DFT results

## Na3As-type sodium phosphide, Ge replacing P, 1 out of 6
PBE results
remark: doubtful: it includes the strain energy of another functional's geometry
energy of substitution: 1.6 eV

## cubic niobium carbide
AM05 results
remark: doubtful
electronic density of states near the Fermi level (within about 0.4 eV): 0.366 states/eV per atom

## hexagonal NbWTe4 (space group P-6m2), As replacing Te (next to 3 W), 1 out of 16
r2SCAN results
remark: doubtful: it includes the strain energy of another functional's geometry
energy of substitution: 0.7 eV

## monoclinic ordered W0.6Mo0.4N (space group Cm), neutral B in an interstitial position, pure-element reservoirs, 30-atom supercell
r²SCAN+rVV10 results
defect formation enthalpy ΔH_f: 2.7 eV

## tetragonal In2AlAs3(100) slab (space group I-4m2), 6.4-Å-thick slab
LDA results
electron affinity: 4.9 eV

## GdAlO3 (space group R-3c)
PBE results
crystal density: 7.297 g cm⁻³
average nearest-neighbour interatomic distance: 1.990 Å
cell length a: 5.337 Å
c-axis length: 12.85 Å
average distance d_avg from Gd to the 3 nearest atoms: 2.304 Å
lab value: GdAlO3 (perovskite, Pnma): density 7.44 g/cm³

## trigonal MnFeTe2 (space group P-3m1)
MACE-MPA-0 (machine-learned potential) results
compression modulus: 45 GPa

## rhombohedral lithium gallium selenide (LiGaSe2) (space group R3m), (11-20) slab, 10.1-Å-thick slab
LDA results
remark: doubtful: it includes the strain energy of another functional's geometry
surface energy: 0.4 J m⁻²

## trigonal In2BiTe3(10-10) slab (space group P-3m1), 11.5-Å-thick slab
PBEsol results
surface energy: 0.3 J m⁻²

## rhombohedral In2ScAlO6 (space group R3)
PBEsol results
average electron effective mass: 0.32 m0

## Sn2CGe (space group P63mc), (10-10) surface, 6.8 Å film
PBEsol results
electronic density of states near the Fermi level (within about 0.2 eV): 0.379 states/eV per atom

## chalcopyrite GaP0.5As0.5(110) slab (space group I-42d), 5.9-Å-thick slab
HSE06@PBE results
valence band maximum below the vacuum level: 5.5 eV